Computed values

* bare AlN(10-10), C atom (bonded to H and 2 C; 3.0 Å above the adsorbate-free surface's top heavy atom) of adsorbed Pt(MeCp)Me3 (with a ligand detached from its metal), coverage 1.08 per nm²: r²SCAN on r²SCAN+rVV10 geometries (remark: partly dissociated, with a bond stretched by over 18%) C Bader charge (ground state) -0.17 e, net Bader charge of the core-ionized carbon atom, core-hole charge included -1.20 e, increase in the adsorbate's Bader electron population with the core hole (an overestimate of the charge transfer) 0.23
* adsorbate-free Ru(0001), C atom (bonded to H and 2 C, and to 2 Ru of the surface) of intact adsorbed ZrCp(NMe2)3, at a coverage of 0.99/nm²: r²SCAN on r²SCAN+rVV10 geometries (remark: partly dissociated, with a bond stretched by over 18%) C Bader charge (ground state) -0.20 e, net Bader charge of the core-ionized carbon atom, core-hole charge included -1.20 e, increase in the adsorbate's Bader electron population with the core hole (an overestimate of the charge transfer) 0.89
* amino-functionalized (001) facet of monoclinic-phase HfO2, carrying 3.8 NH2 bridges and 3.8 OH bridges per nm², C atom (bonded to 2 C and O) of intact adsorbed hexafluoroacetylacetone (enol), at a coverage of 0.95/nm²: r²SCAN on r²SCAN+rVV10 geometries (remark: the surface is metastable, as it has a lower form; at best metastable, as a reacted form is lower; a bond of the surface opens) C Bader charge (ground state) 0.46 e, net Bader charge of the core-ionized carbon atom, core-hole charge included -0.53 e, increase in the adsorbate's Bader electron population with the core hole (an overestimate of the charge transfer) 0.20
* fluorinated (0001)-oriented α-Al2O3 slab with 15.3 F atoms per nm² in bridging positions, C atom (in CH2; bonded to 2 H, and to F and Al of the surface) of reacted CH2 (turned into CH2F (with F from the slab, on Al)), at a coverage of 0.73/nm²: r²SCAN on r²SCAN+rVV10 geometries (remark: other products may be lower) C Bader charge (ground state) -0.26 e, net Bader charge of the core-ionized carbon atom, core-hole charge included -0.75 e, increase in the adsorbate's Bader electron population with the core hole (an overestimate of the charge transfer) 0.61
* clean Ge(100)-p(2×2) surface with asymmetric dimers, C atom (bonded to H, 2 C and Mg; C-C 1.37 to 1.45 Å, C-Mg 2.52 Å; one of 2 alike) of intact adsorbed MgCp2, at a coverage of 0.78/nm²: r²SCAN on r²SCAN+rVV10 geometries (remark: partly dissociated, with a bond stretched by over 18%; less sure, as electrons probably drifted into a level that the hole pulls down) net Bader charge of the core-ionized carbon atom, core-hole charge included -1.32 e, increase in the adsorbate's Bader electron population with the core hole (an overestimate of the charge transfer) 0.33
* bare rutile TiO2(110), C atom (in C6H18HfN3; bonded to 3 H and N; one of 6 alike) of reacted Hf(NMe2)4 (split into C6H18HfN3 (on O and Ti) and C2H6N (on Ti)), coverage 0.87 per nm²: r²SCAN on r²SCAN+rVV10 geometries (remark: other products may be lower) C Bader charge (ground state) 0.32 e, net Bader charge of the core-ionized carbon atom, core-hole charge included -0.80 e, increase in the adsorbate's Bader electron population with the core hole (an overestimate of the charge transfer) 0.20, range of initial-state C 1s core-level shifts among like atoms (max − min) 0.52 eV